DFT results

crystal	system	theory	remark	segregation energy at the most stable site, relative to a substitutional site in bulk IrAl (negative = favorable segregation) [eV]
Mg substituting for Ir at the Σ5 (310)[001] symmetric tilt grain boundary in CsCl-type IrAl	one solute atom per 0.85 nm²	PBEsol	not checked against measurements	-1.08
Si substituting for Ir at the coincidence interface of IrAl(110) with Ta-terminated WC-type TaN(0001)	1 solute per 1.14 nm², 9:16 surface unit cell match, twist angle 5.9°, TaN strain -0.4% and -4.2%	PBEsol	not checked against measurements; an idealized interface, with no sites tried inside the TaN	-1.36